Simulation summary

## ScAlO3 in R3c
DFT (PBEsol) results
remark: doubtful: it includes the strain energy of another functional's geometry
formation energy per atom: -3.42 eV/atom

## SrPtIn2 in Cmcm
DFT (PBEsol) results
formation energy per atom: -0.69 eV/atom

## ordered NiSe0.5S0.5 in P-6m2
DFT (PBE) results
formation energy per atom: -0.23 eV/atom

## ordered Ga0.5Al0.5As0.5Sb0.5 in R3m
DFT (PBE) results
formation energy per atom: -0.23 eV/atom

## claudetite I (As2O3)
PBE+D3(BJ) results
formation energy per atom: -1.21 eV/atom
experimental value: formation enthalpy -157.2 kcal/mol (claudetite)

## GaAl5N6 in P31m
DFT-LDA results
remark: doubtful: it includes the strain energy of another functional's geometry
formation energy per atom: -1.53 eV/atom

## AlB3N2P2 in Cm, 2D form, 1 layer
PET-OMAD-S+D3(BJ) (machine-learned potential) results
formation energy per atom: -0.26 eV/atom

## ordered InGaSb0.75As0.25Bi in R3m
PET-OMAD-S (machine-learned potential) results
formation energy per atom: 0.00 eV/atom

## HfTaNbC3 in I4mm
MACE-MPA-0 (machine-learned potential) results
formation energy per atom: -0.77 eV/atom

## beta-Cu2HgI4 in I-42m
DFT (r2SCAN) results
formation energy per atom: -0.42 eV/atom

## RuCuAl4 in P4/mmm
DFT (PBE) results
remark: doubtful: it includes the strain energy of another functional's geometry
formation energy per atom: -0.25 eV/atom

## NaBiZrTiO6 in Cm
DFT (PBE) results
formation energy per atom: -2.45 eV/atom